DFT results

## fergusonite lutetium tantalate (space group C2/c), -1.6% isotropic strain within the (001) plane
HSE06 results
theoretical direct band gap: 5.766 eV

## Li2TiCl6 (space group R-3)
LDA results
theoretical direct band gap: 2.164 eV

## AgGaSiSe4 (space group I-4)
r2SCAN+D3(BJ) results
theoretical direct band gap: 2.321 eV

## LaYMo2N6 (space group Pm), uniaxial [001] strain of -1.2%
mTASK results
theoretical direct band gap: 1.899 eV

## ScAl2N3 (space group I-4m2), uniaxial [001] strain of +2%
DD-RSH-CAM results
theoretical direct band gap: 4.259 eV

## CsRbAgSb (space group Ama2), +1.5% isotropic strain within the (001) plane
evGW@r2SCAN results
theoretical direct band gap: 2.301 eV

## LiKSO4 (space group I-4)
HISS results
theoretical direct band gap: 8.122 eV

## GaAl4Sb3As2 (space group R3m)
HISS+SOC results
theoretical direct band gap: 0.599 eV

## Cs2Cd2SSe2 (space group C2/m), -2% isotropic strain within the (100) plane
rSCAN results
theoretical direct band gap: 1.797 eV

## orthorhombic lanthanum gallate, under +3% shear between [001] and [010]
DD-RSH-CAM results
theoretical direct band gap: 6.829 eV
experimental value: unstrained LaGaO3 (orthorhombic perovskite, Pnma): band gap 4.4 eV

## Sr2ScO3Cl (space group P4/nmm)
PBEsol results
theoretical direct band gap: 4.191 eV

## In2Sc3N5 (space group C2/m), constrained to the Y2Sc3N5 lattice
HSE06 results
theoretical direct band gap: 2.458 eV